SrSiF6 in R-3 | PBE0 | formation energy per atom: -3.69 eV/atom
Zn3Sb2P4 in P2_1 | r²SCAN+rVV10 | formation energy per atom: -0.19 eV/atom
TiNi2BiO6 in Pbcn | r²SCAN+U+rVV10 | formation energy per atom: -1.76 eV/atom
Ti3HfO5 in Cm | r²SCAN+U | formation energy per atom: -2.92 eV/atom
MgRb6Ge8 in Fmm2 | HSE06 hybrid DFT | formation energy per atom: -0.20 eV/atom
ZnMgGe2As4 in I-4 | r²SCAN+rVV10 | formation energy per atom: -0.27 eV/atom
Hg2CaO3 in Cmcm | r2SCAN meta-GGA | formation energy per atom: -1.39 eV/atom
Pd3RuP5 in Pc | r²SCAN+rVV10 | formation energy per atom: -0.49 eV/atom
MgCO3·5H2O in P1 | r²SCAN+rVV10 | formation energy per atom: -1.34 eV/atom
Pt2Se in P2_1/m | r²SCAN+rVV10 | formation energy per atom: -0.19 eV/atom
RuMn3N in Pm-3m | r2SCAN meta-GGA | formation energy per atom: -0.31 eV/atom
Zn3Ta4 in P6/mmm, NM calculation | r2SCAN meta-GGA | formation energy per atom: -0.13 eV/atom